Computed values

compound  space group  case  method  result
WMoN2  P-6m2  (11-20) slab, 5.7 Å film  DFT-r2SCAN  density of states N(E) averaged over approximately E_F ± 0.2 eV 0.322 states/eV per atom
diamond cubic Si  Fd-3m  (001) slab, 10.9 Å film, hydrogen-capped  DFT-PBEsol  slab thickness between the outermost non-H nuclei 9.459 Å; minimum interatomic distance excluding H atoms 2.342 Å